Relaxed structures from a DFT study of these cases:
- P on Ge's site with added H near the interface of pseudomorphic Si0.5Ge0.5 on Si(001)
- P on Ge's site near the interface of pseudomorphic Si0.5Ge0.5 on Si(001)

They can include metastable forms and reference structures, such as a clean host or a free molecule. Learned potentials proposed many of the starting structures, and made any amorphous part.

A periodic cell (Ge59PSi180, charge -1), relaxed in r2SCAN:
240
Lattice="12.174 0 0 0 12.174 0 0 0 33.1968" pbc="T T T"
Ge 7.907 0.595 0.701
Si 11.588 1.818 0.685
Si 3.042 3.022 0.742
Si 6.672 4.267 0.683
Ge 10.341 5.472 0.678
Ge 1.83 6.672 0.728
Si 5.462 7.966 0.7
Ge 9.114 9.164 0.711
Ge 0.626 10.31 0.71
Si 4.266 11.573 0.737
Ge 0.024 0.02 2.12
Si 3.649 1.206 2.123
Ge 7.247 2.452 2.116
Ge 10.993 3.628 2.107
Si 2.411 4.816 2.121
Ge 6.072 6.111 2.064
Ge 9.782 7.319 2.138
Si 1.226 8.498 2.137
Si 4.891 9.763 2.107
Si 8.478 10.961 2.136
Si 1.86 0.611 3.525
Si 5.443 1.791 3.524
Ge 9.124 3.043 3.527
Si 0.623 4.258 3.526
Ge 4.227 5.476 3.507
Ge 7.897 6.734 3.536
Si 11.632 7.881 3.526
Ge 3.056 9.15 3.521
Si 6.681 10.363 3.52
Ge 10.317 11.557 3.514
Ge 1.22 2.427 4.946
Ge 4.86 3.618 4.947
Si 0.021 6.065 4.891
Si 3.648 7.305 4.909
Si 7.287 8.567 4.908
Ge 10.991 9.702 4.913
Si 2.463 11 4.917
Si 6.077 12.172 4.906
Ge 9.722 1.212 4.993
Ge 8.494 4.874 4.968
Si 7.849 0.616 6.328
Ge 10.391 5.481 6.349
Ge 1.842 6.661 6.312
Ge 5.477 7.902 6.298
Ge 9.124 9.098 6.335
Ge 0.641 10.413 6.346
Si 4.265 11.599 6.283
Si 11.573 1.816 6.376
Si 3.034 3.055 6.364
Si 6.684 4.221 6.356
Ge 3.652 1.219 7.747
Si 7.256 2.412 7.711
Si 10.989 3.628 7.722
Si 2.467 4.852 7.742
Ge 1.199 8.513 7.749
Ge 4.852 9.778 7.702
Ge 8.553 10.999 7.735
Si 0.008 0.041 7.788
Ge 6.089 6.048 7.762
Si 9.718 7.279 7.763
Si 5.483 1.864 9.142
Ge 9.126 3.014 9.065
Ge 0.63 4.242 9.146
Si 4.245 5.446 9.147
Si 7.931 6.692 9.135
Si 1.812 0.627 9.168
Ge 11.517 7.894 9.197
Ge 3.033 9.158 9.178
Ge 6.7 10.367 9.15
Si 10.391 11.558 9.154
Si 4.833 3.641 10.525
Ge 8.507 4.846 10.52
Si 2.406 11.006 10.535
Ge 6.107 0.062 10.57
Ge 9.727 1.199 10.558
Si 1.273 2.439 10.571
Si 0.046 6.059 10.572
Ge 3.661 7.267 10.573
Ge 7.31 8.495 10.566
Si 10.915 9.754 10.556
Ge 0.581 10.392 11.927
Ge 4.219 11.608 11.949
Si 7.936 0.604 12.005
Ge 11.607 1.828 11.982
Si 3.06 3.055 11.954
Ge 6.658 4.218 11.952
Ge 10.368 5.474 11.96
Si 1.823 6.657 11.962
Si 5.485 7.884 11.966
Si 9.129 9.165 11.952
Si 3.674 1.271 13.347
Si 2.402 4.847 13.341
Ge 1.214 8.506 13.334
Ge 4.887 9.729 13.334
Si 7.365 2.426 13.355
P 10.957 3.656 13.409
Ge 6.032 6.069 13.405
Ge 9.683 7.328 13.384
Si 8.566 10.965 13.353
Si 12.169 12.171 13.408
Ge 1.857 0.62 14.739
Si 9.145 3.085 14.748
Si 0.589 4.259 14.729
Ge 5.514 1.844 14.774
Si 4.182 5.444 14.79
Si 7.882 6.664 14.788
Ge 11.54 7.959 14.798
Ge 3.064 9.081 14.787
Ge 6.734 10.381 14.763
Si 10.36 11.555 14.753
Ge 9.747 1.227 16.14
Si 6.089 0.007 16.187
Ge 1.204 2.459 16.173
Si 4.863 3.673 16.169
Si 8.525 4.874 16.152
Ge 12.156 6.064 16.172
Si 3.647 7.249 16.187
Ge 7.308 8.498 16.19
Si 10.941 9.789 16.191
Ge 2.447 10.95 16.201
Si 7.894 0.62 17.546
Si 6.695 4.265 17.521
Si 11.557 1.831 17.578
Si 3.07 3.065 17.554
Si 10.313 5.463 17.563
Si 1.838 6.681 17.562
Si 5.448 7.892 17.56
Si 9.15 9.144 17.567
Si 0.582 10.355 17.568
Si 4.293 11.574 17.57
Si 12.168 0.005 18.929
Si 3.653 1.225 18.913
Si 7.297 2.446 18.902
Si 10.941 3.652 18.929
Si 2.441 4.867 18.928
Si 6.091 6.079 18.91
Si 9.742 7.306 18.916
Si 1.205 8.516 18.907
Si 4.866 9.731 18.914
Si 8.52 10.969 18.912
Si 1.828 0.614 20.277
Si 5.477 1.837 20.274
Si 9.117 3.044 20.282
Si 0.606 4.261 20.279
Si 4.268 5.477 20.282
Si 7.912 6.7 20.273
Si 11.565 7.905 20.281
Si 3.034 9.131 20.27
Si 6.695 10.347 20.271
Si 10.34 11.571 20.284
Si 6.082 0.002 21.63
Si 9.729 1.22 21.645
Si 1.212 2.435 21.64
Si 4.869 3.654 21.646
Si 8.518 4.874 21.639
Si 0 6.084 21.644
Si 3.651 7.307 21.635
Si 7.304 8.524 21.637
Si 10.952 9.738 21.636
Si 2.43 10.957 21.635
Si 7.904 0.607 23.001
Si 11.56 1.828 23.001
Si 3.039 3.046 23
Si 6.695 4.265 23.003
Si 10.345 5.478 23.001
Si 1.828 6.697 23
Si 5.476 7.917 22.997
Si 9.129 9.13 23
Si 0.604 10.35 22.996
Si 4.258 11.567 22.994
Si 12.168 0 24.36
Si 3.648 1.218 24.356
Si 7.301 2.435 24.361
Si 10.953 3.653 24.363
Si 2.432 4.871 24.361
Si 6.084 6.09 24.361
Si 9.737 7.304 24.362
Si 1.213 8.523 24.358
Si 4.867 9.742 24.356
Si 8.517 10.955 24.361
Si 1.822 0.613 25.718
Si 5.474 1.826 25.718
Si 9.128 3.042 25.724
Si 0.606 4.266 25.722
Si 4.259 5.478 25.721
Si 7.911 6.695 25.723
Si 11.563 7.916 25.723
Si 3.041 9.133 25.716
Si 6.691 10.346 25.72
Si 10.343 11.566 25.722
Si 6.083 -0.001 27.079
Si 9.737 1.216 27.086
Si 1.216 2.439 27.081
Si 4.868 3.651 27.082
Si 8.518 4.866 27.085
Si 12.17 6.09 27.085
Si 3.646 7.305 27.077
Si 7.3 8.52 27.083
Si 10.951 9.741 27.085
Si 2.432 10.96 27.076
Si 7.906 0.608 28.442
Si 11.567 1.828 28.443
Si 3.043 3.047 28.442
Si 6.693 4.255 28.446
Si 10.345 5.477 28.445
Si 1.824 6.701 28.444
Si 5.472 7.907 28.437
Si 9.124 9.132 28.446
Si 0.609 10.354 28.438
Si 4.256 11.566 28.439
Si 0.009 0.004 29.804
Si 3.648 1.218 29.802
Si 7.297 2.427 29.81
Si 10.957 3.651 29.807
Si 2.437 4.874 29.804
Si 6.077 6.081 29.803
Si 9.727 7.302 29.804
Si 1.216 8.532 29.802
Si 4.865 9.734 29.791
Si 8.516 10.96 29.807
Si 1.835 0.606 31.176
Si 5.465 1.827 31.173
Si 9.129 3.036 31.164
Si 0.617 4.255 31.163
Si 4.258 5.479 31.178
Si 7.896 6.696 31.165
Si 11.559 7.918 31.152
Si 3.047 9.134 31.164
Si 6.682 10.349 31.158
Si 10.354 11.573 31.154
Si 9.765 1.219 32.525
Si 1.234 2.434 32.539
Si 4.845 3.646 32.546
Si 8.483 4.854 32.511
Si 0.004 6.091 32.494
Si 3.666 7.318 32.53
Si 7.275 8.523 32.52
Si 10.954 9.745 32.503
Si 2.471 10.958 32.535
Si 6.054 12.163 32.522

A periodic cell (Ge59PSi180, net moment 1 μB), relaxed in r2SCAN:
240
Lattice="12.174 0 0 0 12.174 0 0 0 33.1968" pbc="T T T"
Ge 7.908 0.596 0.703
Si 11.589 1.818 0.686
Si 3.043 3.022 0.743
Si 6.673 4.267 0.684
Ge 10.343 5.473 0.679
Ge 1.832 6.672 0.728
Si 5.464 7.966 0.701
Ge 9.115 9.164 0.713
Ge 0.627 10.311 0.712
Si 4.267 11.573 0.738
Ge 0.024 0.021 2.121
Si 3.65 1.207 2.124
Ge 7.249 2.453 2.118
Ge 10.995 3.629 2.108
Si 2.413 4.817 2.122
Ge 6.074 6.111 2.065
Ge 9.784 7.319 2.139
Si 1.228 8.498 2.136
Si 4.892 9.763 2.108
Si 8.479 10.962 2.137
Si 1.861 0.611 3.526
Si 5.444 1.792 3.526
Ge 9.125 3.044 3.527
Si 0.624 4.258 3.527
Ge 4.229 5.477 3.508
Ge 7.899 6.734 3.536
Si 11.633 7.882 3.527
Ge 3.057 9.149 3.521
Si 6.681 10.364 3.522
Ge 10.318 11.557 3.515
Si 6.077 -0.001 4.909
Ge 1.222 2.428 4.947
Ge 4.861 3.62 4.948
Si 0.022 6.066 4.893
Si 3.65 7.305 4.911
Si 7.288 8.567 4.909
Ge 10.991 9.703 4.914
Si 2.463 11 4.918
Ge 9.723 1.213 4.994
Ge 8.495 4.874 4.968
Si 7.85 0.617 6.33
Ge 10.392 5.481 6.349
Ge 1.843 6.662 6.314
Ge 5.478 7.903 6.3
Ge 9.124 9.097 6.335
Ge 0.641 10.413 6.346
Si 4.262 11.599 6.287
Si 11.574 1.815 6.376
Si 3.035 3.056 6.365
Si 6.685 4.222 6.356
Si 7.256 2.413 7.713
Si 10.99 3.628 7.722
Si 2.468 4.853 7.743
Ge 1.2 8.514 7.749
Ge 4.852 9.778 7.703
Ge 8.552 10.998 7.734
Si 0.007 0.041 7.787
Ge 3.65 1.22 7.751
Ge 6.09 6.049 7.762
Si 9.72 7.279 7.762
Si 5.482 1.864 9.144
Ge 9.127 3.015 9.066
Ge 0.631 4.243 9.146
Si 4.246 5.447 9.149
Si 7.933 6.692 9.136
Ge 6.7 10.367 9.15
Si 1.81 0.626 9.17
Ge 11.517 7.895 9.196
Ge 3.033 9.158 9.179
Si 10.39 11.557 9.153
Si 4.833 3.642 10.526
Ge 8.509 4.847 10.522
Si 2.406 11.005 10.536
Ge 6.107 0.06 10.57
Ge 9.725 1.198 10.557
Si 1.27 2.441 10.575
Si 0.048 6.061 10.571
Ge 3.662 7.269 10.574
Ge 7.31 8.495 10.565
Si 10.915 9.754 10.556
Ge 0.581 10.392 11.928
Ge 4.219 11.607 11.95
Si 7.935 0.602 12.005
Ge 11.602 1.825 11.983
Si 3.06 3.054 11.956
Ge 6.658 4.219 11.953
Ge 10.371 5.476 11.96
Si 1.823 6.658 11.963
Si 5.487 7.885 11.966
Si 9.129 9.165 11.952
Si 3.673 1.269 13.348
Si 2.405 4.849 13.342
Ge 1.213 8.507 13.335
Ge 4.887 9.729 13.335
Si 7.362 2.425 13.354
P 10.959 3.656 13.407
Ge 6.034 6.071 13.405
Ge 9.684 7.329 13.385
Si 8.566 10.964 13.354
Si 12.168 12.17 13.409
Ge 1.856 0.619 14.742
Si 9.145 3.081 14.746
Si 0.591 4.26 14.729
Ge 5.512 1.842 14.774
Si 4.185 5.445 14.792
Si 7.882 6.664 14.788
Ge 11.541 7.958 14.799
Ge 3.063 9.081 14.787
Ge 6.734 10.379 14.764
Si 10.359 11.553 14.755
Ge 9.747 1.225 16.142
Si 8.528 4.873 16.15
Si 6.089 0.006 16.188
Ge 1.203 2.459 16.174
Si 4.864 3.672 16.168
Ge 12.158 6.065 16.173
Si 3.648 7.25 16.188
Ge 7.309 8.498 16.19
Si 10.942 9.788 16.192
Ge 2.447 10.949 16.201
Si 7.894 0.618 17.547
Si 6.697 4.263 17.52
Si 11.557 1.831 17.579
Si 3.069 3.065 17.554
Si 10.315 5.462 17.563
Si 1.839 6.682 17.563
Si 5.449 7.892 17.561
Si 9.15 9.144 17.567
Si 0.583 10.355 17.568
Si 4.292 11.573 17.57
Si 12.169 0.004 18.93
Si 3.653 1.225 18.913
Si 7.297 2.446 18.903
Si 10.942 3.652 18.93
Si 2.442 4.867 18.929
Si 6.094 6.078 18.91
Si 9.743 7.306 18.916
Si 1.206 8.516 18.909
Si 4.867 9.731 18.916
Si 8.52 10.968 18.913
Si 1.828 0.614 20.277
Si 5.477 1.837 20.275
Si 9.117 3.043 20.283
Si 0.606 4.26 20.279
Si 4.27 5.476 20.282
Si 7.913 6.7 20.274
Si 11.566 7.905 20.282
Si 3.035 9.131 20.271
Si 6.695 10.347 20.273
Si 10.34 11.571 20.284
Si 6.083 0.002 21.631
Si 9.73 1.22 21.645
Si 1.214 2.435 21.641
Si 4.87 3.654 21.647
Si 8.518 4.874 21.64
Si 0.002 6.084 21.645
Si 3.653 7.307 21.635
Si 7.305 8.524 21.638
Si 10.952 9.737 21.636
Si 2.431 10.957 21.636
Si 7.905 0.607 23.001
Si 11.56 1.828 23.001
Si 3.04 3.045 23
Si 6.696 4.264 23.004
Si 10.346 5.478 23.002
Si 1.829 6.697 23
Si 5.478 7.917 22.997
Si 9.13 9.129 23.001
Si 0.604 10.35 22.997
Si 4.258 11.567 22.994
Si 12.169 0.001 24.361
Si 3.649 1.218 24.358
Si 7.303 2.435 24.362
Si 10.954 3.653 24.364
Si 2.434 4.871 24.362
Si 6.085 6.09 24.362
Si 9.738 7.304 24.363
Si 1.215 8.523 24.358
Si 4.868 9.742 24.357
Si 8.518 10.955 24.361
Si 1.823 0.612 25.719
Si 5.476 1.826 25.719
Si 9.13 3.041 25.724
Si 0.607 4.266 25.723
Si 4.26 5.478 25.722
Si 7.913 6.695 25.724
Si 11.564 7.915 25.723
Si 3.042 9.133 25.717
Si 6.692 10.346 25.721
Si 10.344 11.566 25.723
Si 6.084 -0.001 27.08
Si 9.738 1.217 27.087
Si 1.217 2.439 27.081
Si 4.87 3.651 27.082
Si 8.52 4.866 27.086
Si 12.172 6.09 27.087
Si 3.648 7.305 27.078
Si 7.302 8.52 27.083
Si 10.953 9.741 27.085
Si 2.433 10.96 27.076
Si 7.908 0.608 28.443
Si 11.569 1.828 28.444
Si 3.044 3.047 28.443
Si 6.695 4.255 28.447
Si 10.346 5.477 28.446
Si 1.826 6.701 28.445
Si 5.473 7.907 28.438
Si 9.125 9.132 28.446
Si 0.611 10.354 28.439
Si 4.258 11.566 28.439
Si 0.011 0.004 29.805
Si 3.65 1.218 29.803
Si 7.298 2.427 29.811
Si 10.959 3.651 29.808
Si 2.439 4.875 29.805
Si 6.078 6.081 29.803
Si 9.729 7.302 29.805
Si 1.218 8.532 29.803
Si 4.867 9.735 29.792
Si 8.518 10.96 29.808
Si 1.837 0.606 31.177
Si 5.466 1.827 31.174
Si 9.131 3.037 31.164
Si 0.619 4.255 31.164
Si 4.259 5.479 31.178
Si 7.898 6.696 31.165
Si 11.56 7.919 31.153
Si 3.049 9.134 31.164
Si 6.683 10.349 31.159
Si 10.355 11.573 31.156
Si 9.766 1.22 32.526
Si 1.236 2.435 32.54
Si 4.846 3.647 32.547
Si 8.485 4.854 32.512
Si 0.006 6.091 32.495
Si 3.668 7.318 32.53
Si 7.277 8.523 32.52
Si 10.956 9.746 32.506
Si 2.473 10.958 32.536
Si 6.056 12.164 32.523

A periodic cell (Ge59PSi180, charge +1), relaxed in r2SCAN:
240
Lattice="12.174 0 0 0 12.174 0 0 0 33.1968" pbc="T T T"
Ge 7.906 0.595 0.702
Si 11.586 1.818 0.686
Si 3.041 3.022 0.743
Si 6.671 4.267 0.684
Ge 10.341 5.473 0.678
Ge 1.83 6.672 0.727
Si 5.461 7.965 0.7
Ge 9.112 9.164 0.713
Ge 0.625 10.31 0.712
Si 4.264 11.572 0.738
Ge 0.021 0.021 2.12
Si 3.648 1.207 2.124
Ge 7.247 2.453 2.117
Ge 10.993 3.629 2.107
Si 2.411 4.818 2.121
Ge 6.072 6.112 2.065
Ge 9.782 7.319 2.138
Si 1.226 8.498 2.135
Si 4.889 9.763 2.108
Si 8.475 10.962 2.137
Si 1.858 0.611 3.524
Si 5.442 1.793 3.526
Ge 9.123 3.043 3.526
Si 0.622 4.259 3.526
Ge 4.226 5.477 3.507
Ge 7.897 6.735 3.535
Si 11.631 7.881 3.526
Ge 3.055 9.149 3.52
Si 6.677 10.364 3.522
Ge 10.315 11.558 3.514
Si 6.072 0 4.91
Ge 1.22 2.428 4.946
Ge 4.859 3.621 4.947
Si 0.021 6.066 4.893
Si 3.649 7.305 4.911
Si 7.286 8.567 4.908
Ge 10.989 9.703 4.913
Si 2.46 11 4.917
Ge 9.72 1.214 4.993
Ge 8.493 4.874 4.966
Si 7.847 0.617 6.33
Ge 10.389 5.481 6.347
Ge 1.841 6.663 6.314
Ge 5.477 7.903 6.3
Ge 9.122 9.098 6.333
Ge 0.637 10.413 6.345
Si 4.256 11.6 6.288
Si 11.572 1.815 6.374
Si 3.033 3.057 6.365
Si 6.683 4.223 6.354
Si 7.254 2.414 7.713
Si 10.989 3.628 7.721
Si 2.467 4.854 7.743
Ge 1.199 8.515 7.748
Ge 4.849 9.778 7.701
Ge 8.549 10.998 7.733
Si 0.004 0.041 7.785
Ge 3.645 1.222 7.753
Ge 6.09 6.049 7.762
Si 9.719 7.28 7.76
Si 5.48 1.863 9.145
Ge 9.125 3.015 9.065
Ge 0.629 4.244 9.145
Si 4.245 5.448 9.149
Si 7.933 6.693 9.135
Ge 6.698 10.366 9.148
Si 1.804 0.626 9.172
Ge 11.516 7.897 9.193
Ge 3.032 9.159 9.178
Si 10.386 11.556 9.15
Si 4.832 3.643 10.527
Ge 8.51 4.847 10.523
Si 2.405 11.006 10.536
Ge 6.104 0.058 10.568
Ge 9.721 1.198 10.555
Si 1.266 2.443 10.578
Si 0.049 6.064 10.569
Ge 3.662 7.271 10.573
Ge 7.31 8.496 10.563
Si 10.914 9.755 10.555
Si 9.127 9.165 11.95
Ge 0.58 10.391 11.927
Ge 4.218 11.606 11.949
Si 7.932 0.601 12.003
Ge 11.595 1.822 11.984
Si 3.059 3.053 11.957
Ge 6.657 4.221 11.951
Ge 10.373 5.478 11.959
Si 1.823 6.661 11.963
Si 5.487 7.886 11.963
Si 3.671 1.267 13.348
Si 2.408 4.852 13.341
Ge 1.212 8.509 13.336
Ge 4.886 9.729 13.334
Si 7.359 2.425 13.352
P 10.962 3.658 13.403
Ge 6.036 6.074 13.403
Ge 9.686 7.331 13.384
Si 8.565 10.964 13.354
Si 12.166 12.168 13.41
Ge 1.854 0.617 14.742
Si 9.147 3.076 14.742
Si 0.593 4.262 14.728
Ge 5.51 1.841 14.774
Si 4.189 5.447 14.791
Si 7.884 6.666 14.786
Ge 11.542 7.959 14.798
Ge 3.063 9.082 14.786
Ge 6.733 10.378 14.763
Si 10.357 11.552 14.755
Ge 9.747 1.224 16.142
Si 8.533 4.874 16.146
Si 6.089 0.005 16.186
Ge 1.202 2.458 16.173
Si 4.864 3.673 16.166
Ge 12.16 6.068 16.173
Si 3.649 7.253 16.187
Ge 7.31 8.499 16.189
Si 10.942 9.787 16.192
Ge 2.447 10.949 16.2
Si 7.893 0.617 17.546
Si 6.7 4.262 17.516
Si 11.556 1.831 17.579
Si 3.068 3.065 17.551
Si 10.318 5.461 17.561
Si 1.841 6.683 17.562
Si 5.451 7.892 17.559
Si 9.15 9.143 17.566
Si 0.583 10.354 17.567
Si 4.292 11.572 17.569
Si 12.169 0.004 18.929
Si 3.653 1.225 18.911
Si 7.297 2.445 18.902
Si 10.942 3.652 18.93
Si 2.443 4.867 18.928
Si 6.098 6.079 18.907
Si 9.745 7.306 18.916
Si 1.207 8.517 18.909
Si 4.868 9.731 18.916
Si 8.52 10.968 18.913
Si 1.828 0.613 20.276
Si 5.476 1.836 20.273
Si 9.116 3.044 20.282
Si 0.607 4.26 20.279
Si 4.273 5.474 20.279
Si 7.915 6.699 20.274
Si 11.568 7.905 20.281
Si 3.036 9.131 20.271
Si 6.696 10.346 20.273
Si 10.34 11.571 20.284
Si 6.083 0.002 21.63
Si 9.73 1.22 21.645
Si 1.214 2.435 21.64
Si 4.871 3.653 21.646
Si 8.519 4.874 21.64
Si 0.003 6.084 21.644
Si 3.655 7.306 21.632
Si 7.307 8.523 21.638
Si 10.953 9.737 21.635
Si 2.431 10.957 21.635
Si 7.905 0.607 23
Si 11.56 1.828 23
Si 3.04 3.045 23
Si 6.696 4.264 23.004
Si 10.347 5.477 23.001
Si 1.831 6.696 22.998
Si 5.479 7.916 22.996
Si 9.131 9.129 23.001
Si 0.604 10.349 22.996
Si 4.258 11.567 22.994
Si 12.168 0 24.36
Si 3.649 1.217 24.357
Si 7.303 2.434 24.362
Si 10.955 3.653 24.363
Si 2.434 4.87 24.362
Si 6.085 6.09 24.362
Si 9.739 7.303 24.363
Si 1.216 8.523 24.357
Si 4.868 9.741 24.356
Si 8.518 10.955 24.361
Si 1.823 0.612 25.718
Si 5.475 1.825 25.719
Si 9.129 3.041 25.724
Si 0.607 4.265 25.722
Si 4.26 5.478 25.722
Si 7.913 6.694 25.723
Si 11.565 7.915 25.722
Si 3.042 9.133 25.716
Si 6.692 10.345 25.72
Si 10.343 11.566 25.723
Si 9.737 1.216 27.087
Si 1.217 2.439 27.081
Si 4.869 3.65 27.082
Si 8.52 4.866 27.085
Si 12.172 6.09 27.086
Si 3.647 7.305 27.078
Si 7.301 8.52 27.082
Si 10.953 9.74 27.084
Si 2.433 10.959 27.076
Si 6.083 12.173 27.079
Si 7.906 0.607 28.443
Si 11.568 1.827 28.444
Si 3.043 3.046 28.443
Si 6.694 4.255 28.447
Si 10.345 5.477 28.446
Si 1.824 6.701 28.445
Si 5.472 7.907 28.437
Si 9.124 9.132 28.445
Si 0.61 10.353 28.438
Si 4.257 11.566 28.439
Si 0.01 0.003 29.804
Si 3.649 1.218 29.802
Si 7.297 2.427 29.811
Si 10.958 3.651 29.808
Si 2.438 4.874 29.804
Si 6.077 6.081 29.803
Si 9.728 7.302 29.805
Si 1.216 8.532 29.803
Si 4.865 9.734 29.791
Si 8.517 10.96 29.807
Si 1.835 0.606 31.176
Si 5.464 1.827 31.174
Si 9.129 3.036 31.164
Si 0.618 4.255 31.163
Si 4.258 5.479 31.177
Si 7.896 6.695 31.165
Si 11.558 7.918 31.153
Si 3.047 9.133 31.163
Si 6.682 10.348 31.158
Si 10.354 11.572 31.155
Si 9.764 1.22 32.526
Si 1.234 2.434 32.54
Si 4.844 3.647 32.547
Si 8.484 4.854 32.512
Si 0.004 6.091 32.495
Si 3.666 7.318 32.529
Si 7.276 8.523 32.52
Si 10.953 9.746 32.506
Si 2.47 10.957 32.536
Si 6.054 12.163 32.522
